NiAuSnSb in P3m1; DFT-PBEsol; compression modulus 109 GPa